gas-phase dissociative electron attachment e⁻ + AlMe2(PH3) → AlMe2⁻ + PH3 by CCSD(T)//ωB97X-D3(BJ) (remark: not checked against measurements) → thermochemical threshold at 0 K -0.59 eV
dissociative electron capture by gaseous NFBr to give NF⁻ and atomic bromine by B2GP-PLYP-D3(BJ)//ωB97X-D3(BJ) (remark: not checked against measurements) → thermochemical threshold at 0 K 1.18 eV
gas-phase dissociative electron attachment e⁻ + BHEt → BEt + H⁻ by B2GP-PLYP-D3(BJ)//ωB97X-D3(BJ) (remark: not checked against measurements) → thermochemical threshold at 0 K 2.75 eV
process e⁻ + FeCl<sub>2</sub>(CO)<sub>4</sub> → FeCl<sub>2</sub>(CO)<sub>3</sub>⁻ + CO (DEA, gas phase) by PBE0-D3(BJ)//ωB97X-D3(BJ) (remark: not checked against measurements) → thermochemical threshold at 0 K -2.12 eV
gas-phase dissociative electron attachment e⁻ + PtHMe3 → PtMe3 + H⁻ by r²SCAN-D4//ωB97X-D3(BJ) (remark: not checked against measurements) → thermochemical threshold at 0 K 1.61 eV
gas-phase dissociative ionization e⁻ + SiPhF2 → SiPhF + F⁺ + 2 e⁻ by ωB97M-V//ωB97X-D3(BJ) (remark: not checked against measurements) → thermochemical threshold at 0 K 22.31 eV
Ga(GeH<sub>3</sub>)Cl⁺ (rearranged) + Cl + 2e⁻ channel in the electron ionization of gas-phase Ga(GeH<sub>3</sub>)Cl<sub>2</sub> by PBE0-D3(BJ)//ωB97X-D3(BJ) (remark: not checked against measurements) → thermochemical threshold at 0 K 10.60 eV
dissociative ionization of gaseous SnF<sub>4</sub>(C<sub>2</sub>H<sub>4</sub>) into SnF<sub>3</sub>(C<sub>2</sub>H<sub>4</sub>) + F⁺ + 2 e⁻ by electron impact by PBE0-D3(BJ)//ωB97X-D3(BJ) (remark: not checked against measurements) → thermochemical threshold at 0 K 21.70 eV
gas-phase ion-pair dissociation e⁻ + RhClBr → RhCl⁺ + Br⁻ + e⁻ by r²SCAN-D4//ωB97X-D3(BJ) (remark: not checked against measurements) → thermochemical threshold at 0 K 8.44 eV
gas-phase ion-pair dissociation e⁻ + CrO<sub>2</sub> → CrO⁺ + O⁻ + e⁻ by PBE0-D3(BJ)//ωB97X-D3(BJ) (remark: not checked against measurements) → thermochemical threshold at 0 K 11.80 eV
process e⁻ + Ru(C<sub>2</sub>H<sub>4</sub>)(CO) → Ru(CO)⁻ + C<sub>2</sub>H<sub>4</sub> (DEA, gas phase) by B2GP-PLYP-D3(BJ)//ωB97X-D3(BJ) (remark: not checked against measurements; a ground state's spin is unsure; spin-contaminated) → thermochemical threshold at 0 K 0.65 eV
dissociative ionization of gaseous CH<sub>3</sub>CHF<sub>2</sub> into CH<sub>3</sub>CHF + F⁺ + 2 e⁻ by electron impact, parent molecule: 1,1-difluoroethane by B2GP-PLYP-D3(BJ)//ωB97X-D3(BJ) (remark: this method's mean absolute error is over its lab check's limit) → thermochemical threshold at 0 K 22.44 eV
gas-phase EI fragmentation AlClBr<sub>2</sub> + e⁻ → [AlClBr]⁺ + Br + 2e⁻ by B2GP-PLYP-D3(BJ)//ωB97X-D3(BJ) (remark: not checked against measurements) → thermochemical threshold at 0 K 11.83 eV
dissociative electron ionisation of an isolated Al(GeH3)Cl2 molecule into AlCl2⁺, neutral GeH3 and 2 outgoing electrons by ωB97M-V//ωB97X-D3(BJ) (remark: not checked against measurements) → thermochemical threshold at 0 K 10.70 eV
dissociative electron ionisation of an isolated ReS3 molecule into ReS2⁺, atomic sulfur and 2 outgoing electrons by B2GP-PLYP-D3(BJ)//ωB97X-D3(BJ) (remark: not checked against measurements; spin-contaminated; a ground state's spin is unsure) → thermochemical threshold at 0 K 13.47 eV
the gas-phase ion-pair formation e⁻ + AlH2(iPr) → AlH(iPr)⁺ + H⁻ + e⁻ by CCSD(T)//ωB97X-D3(BJ) (remark: not checked against measurements) → thermochemical threshold at 0 K 9.31 eV